DFT results

GaAs (gallium(III) arsenide) (F-43m), Cu_Ga at the As core of the 30° Shockley partial dislocation, Burgers vector 1/6⟨112⟩, line along ⟨110⟩, glide plane (111), core structure: glide set, with its core atoms paired along the line, one defect per 16.0 Å of line | HSE06 on r²SCAN geometries (remark: not checked against measurements; includes the potential of a charged line, which depends on the cell) | charge transition level ε(0/-1) at the dislocation core, relative to the bulk VBM 0.19 eV | charge transition level ε(-1/-2) at the dislocation core, relative to the bulk VBM 0.68 eV
Si (elemental silicon) (Fd-3m), N interstitial at the interstitial-type Frank partial dislocation, Burgers vector 1/3⟨111⟩, line along ⟨110⟩, fault plane (111), core structure: 5/7 ring, with every atom fourfold, one defect per 15.4 Å of line | DFT (r2SCAN) (remark: not checked against measurements) | charge transition level ε(+1/0) at the dislocation core, relative to the bulk VBM 0.24 eV | (+1/0) transition level above the bulk valence band maximum for the defect in bulk material 0.24 eV | (0/-1) transition level above the bulk valence band maximum for the defect in bulk material 0.57 eV